{"formula": "amorphous In-Ga-Zn oxide (In:Ga:Zn = 2:2:1)", "case": "O atom (of a hydroxyl; neighbours Zn at 2.02 Å (which has 4 O), Ga at 2.03 Å (5 O), In at 2.30 Å (6 O); H at 0.971 Å; 0.97 Å from the defect) at interstitial H (charge +1; as a hydroxyl; nearest metals Ga at 2.4 Å, In at 2.5 Å, Ga at 2.5 Å, Zn at 2.6 Å and Ga at 2.9 Å)", "xc": "LAK ΔSCF on r2SCAN geometries", "remark": "a learned potential made the glass; without the cell's charged background, about 0.2 eV higher per unit of positive charge", "O 1s BE shift vs. mean O BE of the defect-free film [eV]": 1.96}
{"formula": "amorphous In-Ga mixed oxide with a molar In-to-Ga ratio of 1:5", "case": "O atom (neighbours Ga at 1.83 Å (which has 4 O), Ga at 1.90 Å (4 O), Ga at 2.01 Å (4 O); 2.27 Å from the defect) at an O vacancy holding one H (charge +1; as H on metal; the missing O was bonded to 3 Ga; nearest metals Ga at 1.8 Å, Ga at 1.8 Å, Ga at 2.2 Å, Ga at 3.5 Å and Ga at 3.9 Å)", "xc": "r2SCAN ΔSCF", "remark": "not checked against measurements; a learned potential made the glass; without the cell's charged background, about 0.2 eV higher per unit of positive charge", "O 1s BE shift vs. mean O BE of the defect-free film [eV]": 0.41}
{"formula": "amorphous InGaZnO4 of low density (5.53 g/cm³)", "case": "O atom (neighbours Ga at 1.86 Å (which has 4 O), Ga at 1.89 Å (3 O), Zn at 2.11 Å (3 O), Zn at 2.11 Å (4 O); 3.13 Å from the defect) at an O vacancy holding one H (charge -1; as H on metal; the missing O was bonded to 3 In and 1 Ga; nearest metals Ga at 1.9 Å, In at 2.6 Å, In at 2.7 Å, In at 3.1 Å and Ga at 3.2 Å)", "xc": "r2SCAN ΔSCF", "remark": "not checked against measurements; a learned potential made the glass; metals trap two of the electrons, and in HSE06 such forms are almost never as stable as charge +1; includes a lasting rearrangement of the glass; without the cell's charged background, about 0.2 eV higher per unit of positive charge", "O 1s BE shift vs. mean O BE of the defect-free film [eV]": 0.59}
{"formula": "SiO2 on diamond(111)", "case": "O atom (bonded to 2 Si at 1.62 Å with an angle of 169°; 5.1 Å into the amorphous SiO2 from the interface) in a stack", "xc": "HSE06 ΔSCF", "remark": "atoms' shifts narrowly missed their lab check; one small model of the interface", "O 1s chemical shift from the average binding energy in the bulk-like region of the amorphous SiO2 [eV]": 0.13}
{"formula": "TiN(001)/m-ZrO2(010)/TiN(001) (+5.5 O/nm²)", "case": "added O atom (bonded to 1 Ti at 1.76 Å and 1 Zr at 2.00 Å with an angle of 135°; 1.8 Å into the monoclinic ZrO2(010) from the electrode's outer plane) at interstitial O (1.8 Å into the monoclinic ZrO2(010) from the electrode's outer plane) in a stack", "xc": "PBEsol ΔSCF on r2SCAN geometries", "remark": "atoms' shifts narrowly missed their lab check; one small model of the interface; includes a wider rearrangement of the stack; the shift's zero is unsure by a few tenths of an eV", "O 1s XPS chemical shift relative to the average binding energy 3–5.5 Å from the metal electrode in defect-free monoclinic ZrO2(010) [eV]": -1.10, "O 1s core-level shift in the initial-state approximation, referenced to the average over sites 3–5.5 Å from the metal in defect-free m-ZrO2(010) [eV]": -0.52, "final-state (screening) component of the O 1s binding-energy shift with respect to the mean peak position 3–5.5 Å from the metal in monoclinic ZrO2(010) without the defect [eV]": -0.58}
{"formula": "ZnO", "case": "vanadium-on-Zn substitution, charge +3, atom: O with 1 V at 1.74 Å and 3 Zn at 2.19 Å, 1.7 Å from the defect", "xc": "HSE06 ΔSCF on r2SCAN geometries", "remark": "such values missed their lab check", "O 1s binding energy shift with respect to the pristine bulk [eV]": 2.69}
{"formula": "amorphous HfO2 on amorphous SiO2", "case": "O atom (bonded to 2 Si at 1.64 to 1.81 Å and 1 Hf at 2.21 Å; 2.2 Å from the defect's centre; 1.8 Å into the amorphous SiO2 from the interface) at interstitial H (charge -1; 0.9 Å into the amorphous SiO2 from the interface) in a stack", "xc": "HSE06 ΔSCF", "remark": "atoms' shifts narrowly missed their lab check; one small model of the interface; includes this model's interface dipole", "core-level shift (CLS) of O 1s from its mean binding energy inside the pristine (defect-free) amorphous HfO2 [eV]": 1.37}
{"formula": "amorphous Al2O3 with 7.2 OH per nm²", "case": "O atom (bonded to O and Al of the surface; accepting an H bond from O) of adsorbed atomic O, coverage 0.90 per nm²", "xc": "r2SCAN ΔSCF on r2SCAN+rVV10 geometries", "remark": "not checked against measurements; one small patch, and a learned potential made the glass; the surface is metastable, as it has a lower form; at best metastable, as a reacted form is lower; a bond of the surface opens; less sure, as electrons probably drifted into a level that the hole pulls down", "O 1s binding energy shift relative to O bonded to 2 H in gas-phase H2O [eV]": -2.41, "O 1s final-state shift (screening part only) vs. O bonded to 2 H in H2O(g) [eV]": -3.46}
{"formula": "quartz (SiO2)", "sg": "P3221", "case": "vacancy-vacancy pair (V(O)–V(O)), charge +2, atom: O with 3 Si at 1.77 to 1.81 Å, 1.8 Å from the defect", "xc": "HSE06 ΔSCF on r2SCAN geometries", "remark": "such values missed their lab check; an unsure alignment", "O 1s binding energy shift with respect to the pristine bulk [eV]": 3.56}
{"formula": "beta-Ga2O3", "case": "Sn-O pair (Sn(Ga)–O(i)), charge -1, on the O site with 3 Ga at 1.84 to 1.94 Å and the Ga site with 6 O at 1.94 to 2.07 Å, atom: O with 2 Ga at 1.95 to 2.00 Å, 1 Sn at 2.07 Å and 3 O at 2.36 to 2.54 Å, part of the defect", "xc": "r2SCAN ΔSCF", "remark": "such values missed their lab check", "O 1s core-level binding energy shift relative to the average over O sites in the perfect crystal [eV]": -1.71, "initial-state O 1s binding-energy shift with respect to the O site average in the pristine crystal [eV]": -1.45, "final-state contribution to the O 1s core-level shift relative to the average over O sites in the perfect crystal [eV]": -0.26}
{"formula": "amorphous Ga-Zn mixed oxide with a molar Ga-to-Zn ratio of 2:1", "case": "O atom (neighbours Ga at 1.85 Å (which has 4 O), Ga at 1.87 Å (3 O), Zn at 2.17 Å (6 O); 2.92 Å from the defect) at an O vacancy (charge 0; the missing O was bonded to 2 Ga and 1 Zn; nearest metals Ga at 1.5 Å, Ga at 1.7 Å, Zn at 2.2 Å, Ga at 3.2 Å and Ga at 3.3 Å)", "xc": "HSE06 ΔSCF on r2SCAN geometries", "remark": "not checked against measurements; a learned potential made the glass", "O 1s BE shift vs. mean O BE of the defect-free film [eV]": -0.58}
{"formula": "a-Al2O3 on a-InGaZn4O7", "case": "O atom (bonded to 1 H at 0.98 Å and 2 Zn at 1.93 to 1.97 Å; bonded to the added H; 1.2 Å into the amorphous InGaZn4O7 from the interface) at Si on Zn's site with added H (charge +1; 2.6 Å into the amorphous InGaZn4O7 from the interface) in a stack", "xc": "PBEsol ΔSCF on HSE06 geometries", "remark": "atoms' shifts narrowly missed their lab check; one small model of the interface; includes a wider rearrangement of the stack", "core-level shift (CLS) of O 1s from its mean binding energy inside the pristine (defect-free) amorphous InGaZn4O7 [eV]": 1.16, "initial-state contribution to the O 1s core-level shift relative to the mean line position inside defect-free amorphous InGaZn4O7 [eV]": 0.28, "final-state shift ΔEFS(O 1s) vs. the mean line inside a-InGaZn4O7 without the defect [eV]": 0.88}
{"formula": "amorphous multicomponent oxide with In, Ga and Zn cations in a mole ratio of 4:1:1", "case": "O atom (neighbours Ga at 1.94 Å (which has 4 O), Ga at 1.98 Å (3 O), In at 2.23 Å (6 O), In at 2.41 Å (5 O); 1.71 Å from the defect) at an O vacancy (charge 0; the missing O was bonded to 1 In and 2 Ga; nearest metals Ga at 1.4 Å, In at 1.9 Å, Ga at 2.0 Å, In at 3.5 Å and In at 3.6 Å)", "xc": "r2SCAN ΔSCF", "remark": "not checked against measurements; a learned potential made the glass", "O 1s BE shift vs. mean O BE of the defect-free film [eV]": 0.82}
{"formula": "monoclinic HfO2", "sg": "P21/c", "case": "O-O pair (O(i)–O(i)), charge -2, atom: O with 1 O at 1.45 Å and 4 Hf at 2.08 to 2.74 Å, part of the defect", "xc": "r2SCAN ΔSCF", "remark": "such values missed their lab check", "O 1s core-level binding energy shift relative to the average over O sites in the perfect crystal [eV]": 1.03, "initial-state O 1s binding-energy shift with respect to the O site average in the pristine crystal [eV]": 1.03, "final-state contribution to the O 1s core-level shift relative to the average over O sites in the perfect crystal [eV]": 0.00}
{"formula": "pristine Ir(111)", "case": "O atom (bonded to Mo, and to Ir of the surface) of intact adsorbed MoO2Cl2, coverage 0.98 per nm²", "xc": "r2SCAN ΔSCF on r2SCAN+rVV10 geometries", "remark": "not checked against measurements; partly dissociated, with a bond stretched by over 18%; at best metastable, as a reacted form is lower", "ΔBE(O 1s) vs. O bonded to Mo in MoO2Cl2(g) (adsorbate-free surface work function Φ added) [eV]": -3.20, "O 1s initial-state shift vs. Mo-bound O in MoO2Cl2(g), adsorbate-free surface work function added [eV]": -0.11, "core-hole screening part of the O 1s CLS relative to O bonded to Mo in an isolated MoO2Cl2 molecule, with the pre-adsorption surface work function added to the binding energy [eV]": -3.09}
{"formula": "orthorhombic Hf0.5Zr0.5O2 sandwiched between two TiN(111) electrodes", "case": "O atom (bonded to 3 Ti at 1.99 to 2.13 Å and 1 Zr at 2.03 Å; 1.1 Å outside the electrode's outer plane that the polarization points towards) in a stack", "xc": "PBEsol ΔSCF on r2SCAN geometries", "remark": "atoms' shifts narrowly missed their lab check; one small model of the interface; the stack's own moments are left out; the shift's zero is unsure by a few tenths of an eV", "O 1s core-level shift relative to the mean binding energy in orthorhombic Hf0.5Zr0.5O2 3 to 5.5 Å from the metal [eV]": -0.43, "initial-state part of the O 1s shift (relative to the mean line 3 to 5.5 Å from the metal in the orthorhombic Hf0.5Zr0.5O2) [eV]": 0.04, "final-state (screening) part of the O 1s shift (relative to the mean line 3 to 5.5 Å from the metal in the orthorhombic Hf0.5Zr0.5O2) [eV]": -0.47}